Computed values

Within DFT (LDA), LiAlS2 [R3m] is found to have a V/N of 17 A^3/atom.
Within rev-vdW-DF2, ordered Zr0.5Ti0.5Se2 [P2/m, monoclinic] is found to have a DOS within ~0.4 eV of EF of 0.288 states/eV per atom.